Simulation summary

According to LDA on r2SCAN+rVV10 geometries, an unsupported 6-cation-layer HfO2 (-111) slab cleaved from the monoclinic P21/c phase (bare, doped with 1 Ce for Hf per 44 Å² cell, dopants in the outermost cation layer) (remark: the same calculation in r2SCAN+rVV10 missed its lab check) has a segregation energy from the film's middle (negative if favorable) of -1.108 eV per Ce.